{"formula": "La₂In₂Bi intermetallic", "sg": "No. 194", "xc": "r²SCAN+rVV10", "mass density [g/cm3]": 7.23, "E_compound − E_competing phases [meV per atom]": 111, "E_coh per atom [eV per atom]": 4.08, "DOS(E_F) [per eV per atom]": 0.71}
{"formula": "NaInS2", "sg": "R-3m", "xc": "r²SCAN", "mass density [g/cm3]": 3.99}
{"formula": "CaPd2Sn", "sg": "Fm-3m", "xc": "PBE", "mass density [g/cm3]": 7.90, "E_compound − E_competing phases [meV per atom]": 38, "E_coh per atom [eV per atom]": 3.82, "DOS(E_F) [per eV per atom]": 0.48}
{"formula": "ClLuO₃Zr", "sg": "No. 129", "xc": "optB86b-vdW", "mass density [g/cm3]": 6.93, "E_compound − E_competing phases [meV per atom]": 61}
{"formula": "F₃H₃KMg₂Na", "sg": "No. 155", "xc": "r²SCAN", "mass density [g/cm3]": 2.34, "E_compound − E_competing phases [meV per atom]": 32, "E_coh per atom [eV per atom]": 3.41}
{"formula": "K2PdCl4", "sg": "P4/mmm", "xc": "r²SCAN", "mass density [g/cm3]": 2.65, "E_compound − E_competing phases [meV per atom]": -56, "E_coh per atom [eV per atom]": 3.19, "expt.": "density 2.67 g/cm³ (flotation)"}
{"formula": "AlCOSc", "sg": "No. 166", "xc": "r²SCAN", "mass density [g/cm3]": 3.58, "E_compound − E_competing phases [meV per atom]": 15, "E_coh per atom [eV per atom]": 6.43}
{"formula": "FeF₂ (iron(II) fluoride)", "sg": "No. 61", "xc": "r²SCAN+U", "mass density [g/cm3]": 4.68, "E_compound − E_competing phases [meV per atom]": 54, "expt.": "FeF2 (rutile, P42/mnm): density 4.28 g/cm³"}
{"formula": "Pt2CdBi", "sg": "P-6m2", "xc": "r²SCAN", "mass density [g/cm3]": 13.82, "E_compound − E_competing phases [meV per atom]": 41, "E_coh per atom [eV per atom]": 3.98, "DOS(E_F) [per eV per atom]": 0.41}
{"formula": "SnNb2O6", "sg": "C2/c", "xc": "r²SCAN", "mass density [g/cm3]": 5.67, "E_compound − E_competing phases [meV per atom]": -29, "E_coh per atom [eV per atom]": 6.27}
{"formula": "strontium lead chloride SrPb₂Cl₆", "sg": "No. 157", "xc": "vdW-DF-cx", "mass density [g/cm3]": 5.24}
{"formula": "cesium palladium gold telluride CsPd₂AuTe₄", "sg": "No. 65", "xc": "PBE", "mass density [g/cm3]": 5.52, "E_compound − E_competing phases [meV per atom]": 49, "E_coh per atom [eV per atom]": 3.04}